At the r²SCAN+U level, BaSr3NiO5 (R3m, rhombohedral) shows a volume of 15.9 Å³/atom. At the HSE06 level, Ba2AuH3 (P-3m1, trigonal) shows a volume of 22.1 Å³/atom.